Formula; Space group; System; Method; Calculated electronic band gap [eV]
Ag8Ga; I4/mmm, no. 139; -; PBEsol; 0.00
(010) ordered PbS0.2Se0.4Te0.4 surface; Immm, no. 71; film thickness 9.3 Å; vdW-DF2; 0.60